DFT results

1. Sc₄Au₂CuGa (space group R-3m), substitutional Zn impurity at the Ga site (ZnGa), 1 of 4 replaced: HSE06 electronic DOS in a window of about ±0.4 eV centered on the Fermi energy 0.485 states/eV per atom